When Zn2Ni3F15 in P1 is calculated with r2SCAN+U (remark: the magnetic order is undecided), the largest atomic moment is 0.94 μB, the magnetisation is 0.05 T and the lead of parallel spins over the best other order is 0.0 meV per magnetic atom. When rhombohedral AcCoO3 in R-3c is calculated with DFT-r2SCAN, the largest atomic moment is 2.83 μB, the magnetisation is 0.39 T, the size of the spin polarisation at Fermi level is 37 % and the lead of parallel spins over the best other order is 169.5 meV per magnetic atom. When orthorhombic Mn3O4 in Pbam is calculated with DFT-r2SCAN, the largest atomic moment is 4.02 μB, the magnetisation is 0.00 T and the lead of parallel spins over the best other order is -60 meV per magnetic atom. In the lab, Mn3O4 (body-centred tetragonal, I41/amd) shows a saturation magnetisation of 0.274 T (0 K). In the lab, Mn3O4 (hausmannite, I41/amd) shows an ordered moment of 3.05 μB (for Mn, 29 K, octahedral B site). When tetragonal MnMoBr4 in P-42c is calculated with r2SCAN+U+rVV10, the largest atomic moment is 4.45 μB and the magnetisation is 0.00 T. We ran DFT-r2SCAN on monoclinic Ca2TiTaO6 in P2_1/c and found that its largest atomic moment is 0.51 μB, its magnetisation is 0.00 T, its size of the spin polarisation at Fermi level is 0.0 % and its lead of parallel spins over the best other order is -7 meV per magnetic atom. We ran r2SCAN+rVV10 on rhombohedral Tl2Bi2MnSe5 in R-3m (remark: the magnetic order is undecided) and found that its largest atomic moment is 4.44 μB, its magnetisation is 0.00 T, its size of the spin polarisation at Fermi level is 0.0 % and its lead of parallel spins over the best other order is -1 meV per magnetic atom. We ran DFT-r2SCAN on monoclinic CaLa3V4O12 in Pm and found that its largest atomic moment is 1.29 μB, its magnetisation is 0.00 T, its size of the spin polarisation at Fermi level is 0.0 % and its lead of parallel spins over the best other order is -21 meV per magnetic atom. When orthorhombic GdNBr3 in F222 is calculated with DFT-r2SCAN, the largest atomic moment is 6.97 μB, the magnetisation is 0.00 T and the lead of parallel spins over the best other order is -2 meV per magnetic atom.